{"compound": "rhombohedral ZnSnBi2", "space_group": "R3m, No. 160", "system": "neutral Sn vacancy, 28-atom cell, from the pure elements", "method": "PET-OMat-S (machine-learned potential)", "formation energy [eV]": 1.19}
{"compound": "rhombohedral Ru5Ir", "space_group": "R32, No. 155", "system": "neutral Ir vacancy, 24-atom cell, Ir-rich", "method": "PBEsol", "formation energy [eV]": 3.33}
{"compound": "orthorhombic NiAsP", "space_group": "Pca21, No. 29", "system": "neutral P vacancy, 24-atom cell, from the pure elements", "method": "PET-OMat-S (machine-learned potential)", "formation energy [eV]": 1.90}
{"compound": "orthorhombic KMgAs", "space_group": "Pmmn, No. 59", "system": "neutral Mg vacancy, under -3% of biaxial strain in the (100) plane (on the ordered crystal's own axes), 24-atom cell, from the pure elements", "method": "MACE-MPA-0 (machine-learned potential)", "formation energy [eV]": 2.57}
{"compound": "rhombohedral GaAl3As3Sb", "space_group": "R3m, No. 160", "system": "neutral Ga vacancy, 32-atom cell, from the pure elements", "method": "r2SCAN", "formation energy [eV]": 3.46}
{"compound": "rhombohedral SnGe3Se2Te2", "space_group": "R3m, No. 160", "system": "neutral Ge antisite on the Te site (3-fold site), 32-atom cell, from the pure elements", "method": "rev-vdW-DF2", "formation energy [eV]": 1.33}
{"compound": "Al2PAs", "space_group": "P3m1", "system": "neutral P-on-Al antisite (next to 3 As and 1 P), under +1.2% of biaxial strain in the (0001) plane, 36-atom cell, from the pure elements", "method": "PBE", "formation energy [eV]": 2.63}
{"compound": "tetragonal ordered Cd0.5Zn0.5Te", "space_group": "P-4m2, No. 115", "system": "neutral Zn vacancy, 32-atom cell, from the pure elements", "method": "PBEsol", "formation energy [eV]": 2.29}
{"compound": "orthorhombic CdMgZn2Se2Te2", "space_group": "Cmm2, No. 35", "system": "neutral Mg antisite on the Zn site, 32-atom cell, from the pure elements", "method": "PBE", "formation energy [eV]": -0.98}
{"compound": "rhombohedral ordered GeS0.5Se0.5", "space_group": "R3m, No. 160", "system": "neutral Ge antisite on the Se site, 28-atom cell, from the pure elements", "method": "LAK", "remark": "doubtful: it includes the strain energy of another functional's geometry", "formation energy [eV]": 1.51}
{"compound": "orthorhombic In5Ga2AlSb8", "space_group": "Amm2, No. 38", "system": "neutral Li in an interstitial position, 32-atom cell, from the pure elements", "method": "MACE-MPA-0+D3(BJ) (machine-learned potential)", "formation energy [eV]": -0.39}
{"compound": "tetragonal HfO2", "space_group": "P42/nmc, No. 137", "system": "neutral O vacancy, 24-atom cell, O-rich", "method": "PBE", "remark": "doubtful: it includes the strain energy of another functional's geometry", "formation energy [eV]": 6.04}
{"compound": "monoclinic Y2TaNbO8", "space_group": "C2, No. 5", "system": "neutral Nb antisite on the Y site (site 1 of 2), 24-atom cell, from the pure elements", "method": "PBE", "remark": "doubtful: it includes the strain energy of another functional's geometry", "formation energy [eV]": 5.29}
{"compound": "Na2AgCuO4", "space_group": "Pm", "system": "neutral Cu-on-Ag antisite, under +0.5% of biaxial strain in the (100) plane (on the ordered crystal's own axes), 32-atom cell, from the pure elements", "method": "LDA", "remark": "doubtful: it includes the strain energy of another functional's geometry", "formation energy [eV]": -1.17}
{"compound": "Li2TaNbO6", "space_group": "R3", "system": "neutral H interstitial, 40-atom cell, from the pure elements", "method": "PET-OMat-S (machine-learned potential)", "formation energy [eV]": 0.13}
{"compound": "hexagonal ordered Mg0.625Hg0.375", "space_group": "P63/mcm, No. 193", "system": "neutral Hg antisite on the Mg site (8-fold site), 32-atom cell, Mg-rich", "method": "PET-OMat-S (machine-learned potential)", "formation energy [eV]": 1.12}